Computed values

r2SCAN run on K2SrP4O12 (No. 82) finished: mean force-constant self-term for K = 33 N/m, mean force-constant self-term for Sr = 124 N/m, mean force-constant self-term for P = 1033 N/m, mean force-constant self-term for O = 378 N/m
r2SCAN+U run on MnVO3-I finished: mean force-constant self-term for Mn = 146 N/m, mean force-constant self-term for V = 368 N/m, mean force-constant self-term for O = 197 N/m